DFT results

cubic PtNiSi (F-43m, no. 216), pressure: 5 GPa by PET-OMat-S (machine-learned potential) (remark: without LO-TO splitting) → maximum zone-center phonon frequency (no LO-TO splitting) 277 1/cm
rhombohedral Mn₂NiCdSb₂ (R3m, no. 160) by MACE-MPA-0 (machine-learned potential) (remark: without LO-TO splitting) → maximum zone-center phonon frequency (no LO-TO splitting) 246 1/cm